YKRb2F6 in R-3 by TASK => calculated offset of the lowest direct gap above the band gap from the TASK meta-GGA 0.06 eV